Simulation summary

r2SCAN+rVV10 gives the band of the rock of CH3 bonded to Ir (mixed with the rock of CH3 bonded to Ga; 2 modes per cell) at the reacting site after the step GaMe3 → GaMe2* + Me* on bare Ir(111) surface (1.0 nm² supercell) (remark: such values missed their lab check in r2SCAN+rVV10; the product may have lower forms) a harmonic frequency ω of the band's lowest-frequency mode of 760 cm⁻¹ and a ν̃_harm of the band's highest-wavenumber component of 765 cm⁻¹. r2SCAN ΔSCF predicts that Cl on O's site next to Mg on Zr's site in monoclinic ZrO2 in P21/c (charge +3, on the O site with 3 Zr at 2.05 to 2.16 Å, atom: Cl with 2 O at 1.64 to 1.65 Å, 1 Mg at 2.44 Å and 4 Zr at 2.82 to 3.16 Å, part of the defect) (remark: such values missed their lab check, which had only other elements) has a ΔEB(Cl 2p) relative to Cl_O (q = +1) of 4.42 eV, an initial-state Cl 2p binding-energy shift with respect to the Cl_O defect with charge +1 of 4.89 eV and a final-state contribution to the Cl 2p core-level shift relative to Cl on the O site in charge state +1 of -0.47 eV.